Task: estimate the LC-ωPBE-D3(BJ)/SMD//B3LYP-D4 result for the aqueous-phase reaction of HF2⁻ with Si(OH)3-SiH2SiH3 (Si cluster model) that breaks the Si-Si bond (3 extra explicit H2O, [etchant] = 1 M, associative pathway) (remark: this method missed its lab check).
Answer: ΔGRC relative to isolated reactants (T = 25 °C) 13.3 kJ mol⁻¹, ΔG‡(TS1) vs. separated reactants (Si–F formation, 25 °C) 57.7 kJ mol⁻¹, relative Gibbs energy of the intermediate adduct (25 °C, separated reactants taken as zero) 31.3 kJ mol⁻¹, Gibbs free energy of TS2 (Si–Si cleavage and H transfer) relative to the separated reactants at 25 °C 68.8 kJ mol⁻¹ and ΔG(separated reactants → product complex) at 25 °C -92.6 kJ mol⁻¹

Task: estimate the ωB97M-V/C-PCM//B3LYP-D4 result for Ge-Ge bond breaking in Ge(OH)-Ge by HF2⁻ in water, corner site, ten-atom Ge cage with H termination, (111)-face cluster model (3 extra explicit H2O, [etchant] = 1 M, associative pathway) (remark: this method missed its lab check).
Answer: ΔGRC relative to isolated reactants (T = 25 °C) 30.0 kJ mol⁻¹, ΔG at 25 °C from the separated reactants to the first transition state (Ge–F bond formation with hydrogen transfer) 101.4 kJ mol⁻¹, free energy of intermediate 1 (adduct) at 25 °C with respect to the separated reactants 97.5 kJ mol⁻¹, relative free energy of the bond-cleaved second intermediate bearing a new group on its center (25 °C, sum of isolated reactants set to zero) 98.9 kJ mol⁻¹, relative free energy ΔG of the bond-cleaved intermediate Int3 bearing a new group on the centre at 25 °C (separated reactants taken as zero) 139.0 kJ mol⁻¹ and ΔG(separated reactants → product complex) at 25 °C 44.6 kJ mol⁻¹

Task: estimate the ωB97M-V/SMD//B3LYP-D4 result for the aqueous oxidation of the Si-B bond of SiH2(OH)-BH3⁻ (a cluster model of boron-doped silicon) by H2O2 with NH3 (3 extra waters included explicitly, relative to the preassociated etchant at 1 M, single-step oxidation path) (remark: this method missed its lab check).
Answer: ΔGRC relative to isolated reactants (T = 25 °C) 20.6 kJ mol⁻¹, ΔG‡ relative to separated reactants (Si-O and B-O forming, Si-B and O-O breaking, 25 °C) 111.2 kJ mol⁻¹ and ΔG(separated reactants → product complex) at 25 °C -461.6 kJ mol⁻¹

Q: What does DLPNO-CCSD(T)/CBS//B3LYP-D4 plus ωB97M-V/SMD solvation give for the reaction GeH3-OH + H2O (Ge–O cleavage, aq) (microsolvated by 3 additional waters, in pure water, associative channel) (remark: this method missed its lab check)?
A: The ΔGRC relative to isolated reactants (T = 25 °C) is 15.4 kJ mol⁻¹, the relative Gibbs energy of the intermediate adduct (25 °C, separated reactants taken as zero) is 109.8 kJ mol⁻¹, the Gibbs energy change from the separated reactants to transition state 2 (Ge–O bond scission accompanied by 2 hydrogen transfers) at 25 °C is 114.7 kJ mol⁻¹ and the ΔG(separated reactants → product complex) at 25 °C is 13.6 kJ mol⁻¹.